Cd2Sn2Se3Te (C2/m, #12), at 1.5 GPa; SOGGA; average volume per atom: 24.5 Å3/atom
Zn2Y (Fd-3m); SCAN (remark: doubtful: the average over energy may be far from the value at the Fermi level itself, and can even change the other way); N(E) within ~0.2 eV of E_F: 0.543 states/eV per atom
Al5Ni4Ti (P4/mmm, #123), under biaxial strain of +2% in the (001) plane; r²SCAN; cell parameter a: 2.916 angstrom; c-axis lattice parameter: 15.06 angstrom; calculated density: 5.414 g cm⁻³; average nearest-neighbor distance ⟨d_NN⟩: 2.525 angstrom; shortest Al–neighbor distance in the first coordination shell: 2.489 angstrom; maximum first-shell Al–neighbour separation r_max: 2.496 angstrom
BiCa2SbO6 (R-3, #148); HSE; onset of the high-absorption region (α ≥ 10/μm): 4.258 eV; reflectance R at λ = 589 nm: 11.91 %; real part of the complex refractive index at 589 nm: 2.054; extinction coefficient κ (λ = 589 nm): 0.000; real part of the complex refractive index at 193 nm: 2.310; extinction coefficient κ (λ = 193 nm): 1.052
Mg2Si (Fm-3m), +1.6% uniaxial strain along [111]; PBEsol+D3(BJ); E(ε) − E(0): 2.356 meV per atom; uniaxial tensile stress (negative in compression): 1.783 GPa
In2Cu2PtCoZr2 (P-4m2, #115); GGA-PBEsol; magnetization M: 0.03 Bohr magnetons per atom
OsAsSe (P21/c, #14); AM05; calculated electronic band gap: 0.99 eV
Gd2CN2O2 (P-3m1, #164), under biaxial strain of +0.8% in the (0001) plane; vdW-DF2; largest local magnetic moment (spin contribution): 6.754 Bohr magnetons
In3Ga2P4As (I-4m2); MGGAC; calculated lowest direct band-gap energy E_dir: 1.783 eV
Pd2AuIn (P4/mmm); r²SCAN; calculated density: 13.05 g cm⁻³; average nearest-neighbor distance ⟨d_NN⟩: 2.839 angstrom; cell parameter a: 4.149 angstrom; c-axis lattice parameter: 3.878 angstrom; average nearest-neighbor distance at the 12-coordinate Pd site: 2.871 angstrom
BaAgCuBi2 (P4/nmm); HSE; calculated electronic band gap: 0.00 eV
WNbV10 (P2/m, #10); r²SCAN; calculated density: 7.827 g cm⁻³; average nearest-neighbor distance ⟨d_NN⟩: 2.546 angstrom